First-principles data

Q: What does rev-vdW-DF2//r²SCAN+rVV10 give for the reaction O-Si(OEt)3* + H2O + H2O → O-Si(OH)(OEt)2* + EtOH + H2O (co-reactant's ligand exchange; following O-H* + Si(OEt)4 → O-Si(OEt)3* + EtOH; the grafted Si is bonded to one O of the surface) on hydroxylated (101) surface of α-cristobalite SiO2, 4.9 OH nm⁻², all single silanols (1.63 nm² surface cell) (remark: r2SCAN+rVV10 missed its lab check on barriers; a lower path may exist)?
A: The activation barrier (from the adsorbed state) is 1.45 eV, the transition-state energy (relative to the separated reactants) is 0.29 eV, the reverse barrier (from the adsorbed products) is 0.63 eV and the overall barrier (largest rise from any state to a later one, desorption included) is 1.45 eV.